Simulation summary

## loss of one I atom from adsorbed CH$_3$CH$_2$I to the Mo(110) surface, leaving C$_2$H$_5$* and I*, at a bromine precoverage of 5.3 atoms per nm², 1.12 nm² cell
r2SCAN+rVV10//rev-vdW-DF2 results
remark: not checked against measurements; the layer rearranges into a higher form than its reference, and a lower one may exist
reaction energy (each species adsorbed separately): -1.40 eV